Relaxed structures from a DFT study of a free-standing (001) film of 6 cation layers cut from antipolar orthorhombic (Pbca) HfO2; indexed on a 10.0 × 5.2 × 5.0 Å cell, at -1.5% biaxial strain, bare

They can include metastable forms, forms that only their symmetry keeps from distorting, and reference structures, such as a clean host or a free molecule. Many lattices were held, and may come from another functional. Learned potentials proposed many of the starting structures, and made any amorphous part.

A film (24 Hf and 48 O atoms), relaxed in r2SCAN+rVV10:
72
Lattice="5.1371 0 0 0 9.8268 0 0 0 29.5" pbc="T T F"
O 4.098 0.937 7.001
O 1.636 8.607 7.044
O 1.75 5.775 7.082
O 1.619 2.832 7.271
Hf 0.748 7.206 8.04
Hf 2.902 9.677 8.057
Hf 0.124 2 8.17
Hf 2.276 4.378 8.341
O 4.147 3.569 8.66
O 4.253 8.317 8.654
O 1.345 0.693 9.247
O 1.013 5.684 9.493
O 3.525 5.673 9.649
O 3.896 0.909 9.707
O 1.479 8.059 9.791
O 1.272 3.145 9.92
Hf 5.039 9.24 10.518
Hf 4.871 4.455 10.562
Hf 2.36 1.675 10.936
Hf 2.336 6.574 10.976
O 3.709 8.066 11.421
O 3.642 3.147 11.461
O 1.261 0.166 11.893
O 1.227 5.073 12.001
O 3.857 0.611 12.28
O 3.844 5.535 12.263
O 1.503 2.498 12.696
O 1.461 7.482 12.679
Hf 2.763 4.024 13.225
Hf 2.793 8.948 13.219
Hf 0.194 1.269 13.604
Hf 0.207 6.183 13.615
O 4.089 2.8 14.12
O 4.088 7.718 14.107
O 1.308 4.679 14.612
O 1.309 9.604 14.569
O 3.824 0.224 14.931
O 3.825 5.148 14.888
O 1.045 2.11 15.393
O 1.045 7.027 15.38
Hf 4.927 3.645 15.884
Hf 4.939 8.558 15.896
Hf 2.34 0.879 16.281
Hf 2.37 5.804 16.274
O 3.673 2.345 16.82
O 3.63 7.33 16.804
O 1.289 4.292 17.237
O 1.276 9.216 17.22
O 3.906 4.755 17.499
O 3.873 9.661 17.607
O 1.492 6.68 18.039
O 1.424 1.761 18.078
Hf 2.798 3.253 18.524
Hf 2.774 8.152 18.564
Hf 0.263 5.372 18.938
Hf 0.095 0.587 18.982
O 3.862 6.682 19.579
O 3.655 1.768 19.708
O 1.238 8.918 19.793
O 1.609 4.154 19.851
O 4.121 4.143 20.007
O 3.789 9.134 20.252
O 0.881 1.51 20.846
O 0.987 6.258 20.84
Hf 2.858 5.449 21.159
Hf 5.01 7.827 21.33
Hf 2.232 0.15 21.443
Hf 4.386 2.621 21.46
O 3.514 6.996 22.229
O 3.384 4.053 22.418
O 3.498 1.22 22.456
O 1.036 8.89 22.499
